Calculated properties

| Formula | Space group | Method | Remark | K/G | Longitudinal sound velocity v_L [km s⁻¹] | Speed of sound (transverse waves) [km s⁻¹] | Average sound velocity [km s⁻¹] | θ_D [K] | Minimum phonon thermal conductivity [W/mK] |
|---|---|---|---|---|---|---|---|---|---|
| CsH2PO2 | Pnma, no. 62 | r²SCAN | - | 3.45 | 2.34 | 1.07 | 1.20 | 136 | 0.36 |
| Ba6PS2I3 | C2/m, no. 12 | r2SCAN+rVV10 | metallic, and in good metals electrons carry most of the heat | 1.92 | 3.46 | 1.92 | 2.14 | 190 | 0.36 |